Calculated properties

With r²SCAN+rVV10//rev-vdW-DF2, we obtain for the reaction Cu(acac)2* → Cu(CH3C(O)CHC(CH2)O)(acac)* + H* on Al-terminated θ-CuAl2(001) (acac: acetylacetonate) (remark: this method puts whole depositions too far uphill; the surface itself rearranges; a bond is so stretched that an adsorbate may be little more than its pieces) a reaction energy with each species adsorbed separately of -0.35 eV.